Simulation summary

Compound, Space group, Case, Theory, Remark, Result
In2Ga4ScAlO12, P1, -, DFT (r2SCAN), doubtful, harmonic average of the effective mass of holes over crystal directions 3.464 m_e
tetragonal cadmium indium gallium selenide CdInGaSe4, I-4, -, revPBE, -, harmonic average of the effective mass of holes over crystal directions 0.340 m_e; G_VRH 15.22 GPa; Young's modulus (Voigt–Reuss–Hill average) 38.51 GPa; elastic stiffness coefficient c11 39.06 GPa; elastic stiffness coefficient c12 21.94 GPa; elastic stiffness coefficient c13 20.62 GPa
rhombohedral WSSe, R3m, -, WC, -, harmonic average of the effective mass of holes over crystal directions 0.683 m_e
Mg4ZnCd2O7, Cm, -, DFT (r2SCAN), -, harmonic average of the effective mass of holes over crystal directions 1.291 m_e; excess enthalpy over a mechanical mixture of C2/m Mg4Zn3O7 and C2/m Mg4Cd3O7 19.36 meV/atom
tetragonal SrTiO3, I4/mcm, -, DFT (LDA), doubtful, harmonic average of the effective mass of holes over crystal directions 1.523 m_e
monoclinic Mo4S5TeSe2, Pm, -, PBE+D3(BJ), -, harmonic average of the effective mass of holes over crystal directions 0.906 m_e; excess enthalpy over a mechanical mixture of Pm Mo4S5Se3 and Pm Mo4S5Te3 -0.172 meV/atom
3R-MoSe2, -, "freestanding sheet, 3L", DFT (LDA), -, harmonic average of the effective mass of holes over crystal directions 0.948 m_e
TiPt2S2Se4, -, freestanding sheet, revPBE, -, harmonic average of the effective mass of holes over crystal directions 0.309 m_e
monoclinic BiSbTe3, P2/m, "freestanding sheet, 1 monolayer", PBE+D3, -, harmonic average of the effective mass of holes over crystal directions 0.500 m_e
monoclinic silver niobium vanadium oxide Ag6NbVO8, C2, -, DFT-PBE, -, harmonic average of the effective mass of holes over crystal directions 1.329 m_e
HfPbGeSiO8, P-1, -, SCAN, -, harmonic average of the effective mass of holes over crystal directions 1.788 m_e
orthorhombic Mo2SeTe3, Pmn21, -, rev-vdW-DF2, -, harmonic average of the effective mass of holes over crystal directions 1.471 m_e